Computed values

With r2SCAN+rVV10, we obtain for the Cd–Mg exchange defect in Mg3CdTe4 (magnesium cadmium telluride) in P-43m, cubic (charge: 0) an antisite pair formation energy (nearby sites) of 0.00 eV.
Calculations on the Al–Mo exchange defect in Mo-Al compound Mo5Al22 in Fdd2, orthorhombic (charge: 0) with r2SCAN meta-GGA yield an antisite pair formation energy (nearby sites) of 1.68 eV.
With r2SCAN meta-GGA, we obtain for the Cu–Pd exchange defect in CuPdP2O7 in C2/c, monoclinic (charge: 0) an antisite pair formation energy (nearby sites) of 0.24 eV.
Calculations on Ni and V on each other's sites in Ni2VGa in Fm-3m (charge: 0) with r2SCAN meta-GGA yield an antisite pair formation energy (nearby sites) of 0.26 eV.
With r2SCAN+rVV10, we obtain for the Bi–Se exchange defect in Bi3Se4 (bismuth selenide) in R-3m, rhombohedral (charge: 0) an antisite pair formation energy (nearby sites) of 0.05 eV.
Calculations on the Sr–Ti exchange defect in Sr2Ti7O16 (strontium titanium oxide) in R-3, rhombohedral (charge: 0) with r2SCAN meta-GGA yield an antisite pair formation energy (nearby sites) of 2.76 eV.
With r2SCAN meta-GGA, we obtain for the Cu–Sn exchange defect in NiAs-type CuSn in P6_3/mmc, hexagonal (charge: 0) an antisite pair formation energy (nearby sites) of 2.06 eV.
Calculations on the B–Y exchange defect in Y2B3C2 in Cmmm, orthorhombic (charge: 0) with r2SCAN meta-GGA (remark: ends as another defect, in which an exchanged atom lies far from the site that it was given) yield an antisite pair formation energy (nearby sites) of 8.83 eV.
With r2SCAN meta-GGA, we obtain for the Cr–Fe exchange defect in FeCr2Te4 (iron chromium telluride) in C2/m, monoclinic (charge: 0) an antisite pair formation energy (nearby sites) of 0.21 eV.
Calculations on the Bi–Te exchange defect in kawazulite (Bi2Te2Se) (charge: 0) with r2SCAN+rVV10 yield an antisite pair formation energy (nearby sites) of 1.46 eV.
With r2SCAN+rVV10, we obtain for the Bi–Mn exchange defect in Bi2MnTe4 (bismuth manganese telluride) in R-3m, rhombohedral (charge: 0) an antisite pair formation energy (nearby sites) of 0.37 eV.
Calculations on the Cr–Ta exchange defect in Mg2CrTaN4 (magnesium chromium tantalum nitride) in P2/m, monoclinic (charge: 0) with r2SCAN meta-GGA yield an antisite pair formation energy (nearby sites) of -0.25 eV.